Simulation summary

compound & system & method & remark & electronic energy change of the reaction, ΔE [eV] & free energy change of the reaction at 200 °C, 1 bar of each gas [eV] & free energy change of the reaction at 300 °C, 1 bar of each gas [eV] & free energy change of the reaction at 400 °C, 1 bar of each gas [eV] \\
\hline
deposition of solid W from WF$_6$ vapor and 3/4 equiv of gaseous Si$_2$H$_6$ with 3/2 SiF$_4$ and 9/4 H$_2$ as gaseous byproducts & - & r2SCAN+rVV10//rev-vdW-DF2 & this method missed its lab check, putting depositions too far uphill & -5.47 & -6.51 & -6.71 & -6.91 \\
reaction Rh(acac)(cod)(g) + 3/4 (CH3)3CNH2(g) → Rh(s) + 15/4 CH3CHCH2(g) + 2 CH2CO(g) + 3/4 HCN(g) & acac: acetylacetonate, cod: 1,5-cyclooctadiene & optB88-vdW//rev-vdW-DF2 & this method missed its lab check, putting depositions too far uphill & 5.10 & 0.21 & -0.70 & -1.60 \\
reaction Ti(N(CH3)2)4(g) + Si2H6(g) → TiSi2(s) + 2 HN(CH3)2(g) + 2 CH3NCH2(g) + 3 H2(g) & - & rev-vdW-DF2 & this method missed its lab check, putting depositions too far uphill & 2.00 & -1.26 & -1.88 & -2.51 \\
reaction RuCp2(g) + 5/2 AlH(CH3)2(g) → RuAl(s) + 3/2 Al(CH3)3(g) + 7/2 CH3CCH(g) & - & optB88-vdW//rev-vdW-DF2 & this method missed its lab check, putting depositions too far uphill & 2.14 & 0.75 & 0.45 & 0.14 \\
gas-to-solid reaction forming one ScSi(s) from ScI$_3$(g) and 5/2 SiH$_3$Cl(g), with 3/2 SiI$_2$(g), 5/2 H$_2$(g) and 5/2 HCl(g) as by-products & - & RPBE//rev-vdW-DF2 & this method missed its lab check, putting depositions too far uphill & 4.17 & 2.40 & 2.06 & 1.72 \\
reaction 1/4 [CuCl]4(g) + 1/2 HCOOH(g) → Cu(s) + 1/2 CO2(g) + HCl(g) & - & optB88-vdW//rev-vdW-DF2 & this method missed its lab check, putting depositions too far uphill & -0.08 & -0.55 & -0.63 & -0.71 \\
the reaction 5 TiCpCl3(g) + 24 SiH2Cl2(g) → Ti5Si3(s) + 5 CpH(g) + 21 SiHCl3(g) + 11 H2(g) & - & r2SCAN+rVV10//rev-vdW-DF2 & this method missed its lab check, putting depositions too far uphill & 5.43 & 1.72 & 1.03 & 0.33 \\
the reaction CoH(PF3)4(g) + 1/4 HCHO(g) → Co(s) + 4 PF3(g) + 1/4 CH4(g) + 1/4 H2O(g) & - & RPBE//rev-vdW-DF2 & this method missed its lab check, putting depositions too far uphill & 0.84 & -1.85 & -2.37 & -2.88 \\
reaction 7/2 Ti(N(CH3)2)2Cl2(g) + 1/2 Si2Cl6(g) → TiSi(s) + 5/2 TiCl4(g) + 7 CH3NCH2(g) + 7/2 H2(g) & - & optB88-vdW//rev-vdW-DF2 & this method missed its lab check, putting depositions too far uphill & 10.46 & 3.33 & 2.12 & 0.89 \\